Computed values

HfO$_{2}$:N,F in the polar Pca21 orthorhombic phase, 1.56% N and 1.56% F anion-site substitution, stress-free, Hf32O62NF cell, uniform polarization reversal with oxygen crossing the cation planes, through Pbcm
functional: r2SCAN+rVV10
remark: not checked against measurements
energy barrier to polarisation reversal, ΔE$_{b}$: 163.7 meV per formula unit
end-point energy difference of the switching path (final minus initial) at fixed dopant arrangement: 3.3 meV per formula unit
spontaneous polarisation along c, taken as half the switched charge: 67.3 μC/cm²

gas-phase dissociative ionization e⁻ + Fe(cod) → Fe⁺ + cod + 2 e⁻, cod: 1,5-cyclooctadiene
functional: PBE0-D3(BJ)//ωB97X-D3(BJ)
remark: not checked against measurements; a ground state's spin is unsure
thermochemical reaction threshold ΔE(0 K): 8.74 eV

reaction Ta(CH3C(CH2)(CH3)N)(N(CH3)2)3* → Ta(N(CH3)2)3* + CH3C(CH2)(CH3)N* on N-terminated ε-TaN(10-11)
functional: optB88-vdW//rev-vdW-DF2
remark: this method puts whole depositions too far uphill
reaction energy with each species adsorbed separately: -1.14 eV

Ga vacancy near the pseudomorphic Al$_{0.25}$Ga$_{0.75}$N/GaN(0001) interface, 4.2 Å into the GaN from interface 2, the N face, (000-1), of GaN against Al0.25Ga0.75N, at a site bonded to 4 N, Fermi level at the VBM of GaN, against α-Ga
functional: HSE06
remark: one site in one model; the defect moves or rebonds away from this site; includes a wider rearrangement of the stack; a hybrid's energy for a metal is a doubtful reference; not checked against measurements
E$_{f}$ (q = +3): 5.30 eV

amorphous In-Ga oxide (In:Ga = 3:1), O atom (neighbours Ga at 1.82 Å (which has 5 O), Ga at 1.96 Å (6 O), In at 2.13 Å (6 O), In at 2.38 Å (6 O)), defect-free, quenched sample 8, 1 eV broadening, energy scale calibrated to ZnO's measured peak
functional: r2SCAN with half a core hole
remark: not checked against measurements; a learned potential made the glass
O K-edge XANES peak height (absolute cross section, peak 1 of 3): 0.83 Mb
O K-edge XAS intensity at the top of peak 2 of 3 (as a cross section): 1.08 Mb
oxygen K-edge X-ray absorption cross section at peak 3 of 3: 0.94 Mb

clean adatom-bearing Si(111)-2×2, band of the symmetric Si-H stretch of SiH2 bonded to Cl and Si (one mode per cell) at the reacting site after the step SiH2Cl2(g) → SiH2Cl* + Cl* (at an adatom and the nearest rest atom (bare Si and bare Si)), 1.5 nm² cell
functional: r2SCAN+rVV10
remark: not checked against measurements; the product may have lower forms
I$_{IR}$ per cell (E ⊥ surface): 6.5 km/mol

dissociation of adsorbed Rh(CH$_{2}$CHCH$_{2}$)(CO)$_{2}$ to adsorbed Rh(CO)$_{2}$ and CH$_{2}$CHCH$_{2}$ on the Rh(111) surface with CO preadsorbed at a coverage of 7.9 nm⁻², 1.01 nm² cell
functional: rev-vdW-DF2
remark: this method missed its lab check on clean surfaces' barriers; the barrier may be too high, as the path starts above the reactants' lowest state; the layer rearranges into a higher form than its reference, and a lower one may exist; a lower path may have been missed
barrier height from the adsorbed reactant to the transition state: 2.23 eV
transition-state energy relative to the gas-phase reactant: 0.05 eV

Ga-Zn-O in the amorphous phase (Ga:Zn at. ratio 1:1), Zn atom (bonded to 4 O; 3.15 Å from the defect) at interstitial H (charge -1; as a hydroxyl; nearest metals Ga at 2.5 Å, Zn at 2.6 Å, Zn at 2.8 Å, Zn at 2.8 Å and Ga at 3.1 Å)
functional: r2SCAN
remark: such values missed their lab check; a learned potential made the glass; metals trap two of the electrons; includes a lasting rearrangement of the glass
C_Q (e²qQ/h) of ⁶⁷Zn: 29.2 MHz
EFG tensor asymmetry: 0.66

gas-phase reaction [AlMe2(SMe)]2 → 2 AlMe2(SMe)
functional: a collision-limit estimate on r2SCAN-D4//PBE0-D3(BJ)
remark: not checked against measurements
log10 of the upper limit to the high-pressure-limit rate constant (s⁻¹) at 200 °C: 1.0
log10 of the upper limit to the high-pressure-limit rate constant (s⁻¹) at 300 °C: 4.4
log10 of the upper limit to the high-pressure-limit rate constant (s⁻¹) at 400 °C: 6.7

P vacancy near the Al$_{2}$O$_{3}$/In-terminated InP(001) interface, 2.0 Å into the InP from interface 1, the upper cation-terminated (001) face of InP against Al2O3, at a site bonded to 4 In
functional: HSE06
remark: one site in one model
net spin magnetic moment in charge state +2: 1 Bohr magnetons
shortest In-In distance across the vacancy in charge state +2: 4.37 Å
maximum Hirshfeld spin moment on a single atom (In), charge state +2: 0.45 Bohr magnetons

rocksalt AlN co-doped with 2.08% Ti on the cation sublattice and 2.08% C on the anion sublattice, stress-free, one quasi-random Al47TiCN47 cell
functional: r2SCAN
remark: not checked against measurements
a: 4.049 Å

Au (Fm-3m), interstitial fluorine at an intrinsic stacking fault on the (111) plane
functional: PBEsol on rescaled r2SCAN geometries (VASP)
remark: not checked against measurements
segregation energy for the most stable site in the planar fault, with negative values meaning binding: 0.002 eV

4H-SiC, C antisite on the Si site complexed with a Ga-on-Si substitution (CSi–GaSi), 4H polytype, charge 0, spin 1/2, on the hexagonal site of Si and the quasi-cubic site of Si, about Cs symmetry, nucleus: C with 1 C at 1.68 Å and 3 Si at 1.93 Å, 2.59 Å from the atom with the most spin
functional: PBEsol on HSE06 geometries
A$_{iso}$(¹³C): 15.9 MHz
dipolar ¹³C hyperfine coupling constant T (A∥ = a$_{iso}$ + 2T): 4.24 MHz
local spin population from Voronoi analysis: 0.038 electrons

bare (100)-oriented ZrN surface, ordered monolayer of the phosphonic acid C18H39O3P (R-PO(OH)2 → RPO3H* + ½ H2, R = octadecyl), 3.82 molecules per nm², 2 per cell
functional: optB88-vdW on rev-vdW-DF2 geometries
remark: not checked against measurements
energy of reaction per attached molecule starting from the unfunctionalised substrate and the gas (negative if downhill): -6.19 eV

ordered In$_{0.25}$Al$_{0.75}$P (P-43m), Ta at an interstitial site (Ta$_{i}$), an ordered alloy
functional: r2SCAN with HSE06 band edges
remark: a lower state may be missing
zero-phonon line (ZPL) for hole capture at q = +1: 1.26 eV
lattice reorganization energy λ (h⁺ capture, initial q = +1): 0.18 eV
mean energy of the phonons coupled to hole capture by a centre of charge +1: 38 meV
lower limit on the Huang–Rhys factor for hole capture by a center of charge +1: 4.8
classical hole capture barrier from the configuration coordinate diagram (initial charge +1): 1.60 eV
emission linewidth at 300 K for hole capture by the +1 charge state: 0.25 eV

gas-phase ion-pair formation e⁻ + GaMe3(OMe2) → GaMe2(OMe2)⁺ + CH3⁻ + e⁻
functional: CCSD(T)//ωB97X-D3(BJ)
remark: not checked against measurements
thermochemical reaction threshold ΔE(0 K): 8.17 eV